## YGaN2 (space group P-4m2)
GGA-PBEsol results
CBM effective mass: 0.22 m_e

## BiScInN3 (bismuth scandium indium nitride) (space group I4mm, no. 107)
PW91 results
remark: doubtful: it includes the strain energy of another functional's geometry
heat of formation: -0.36 eV atom⁻¹